{"formula": "thermal atomic layer deposition of Rh on Rh(111) from RhCl3 and H2, with RhCl3 dosed first", "case": "doses: 10 Pa for 2 s then 100 Pa for 10 s, with 5 s purges", "xc": "a mean-field microkinetic model on RPBE//rev-vdW-DF2 (worse than guessing on published processes)", "remark": "this model missed its lab check; self-limited growth", "net GPC (Rh, 100 °C) [atoms/nm²]": 1.4}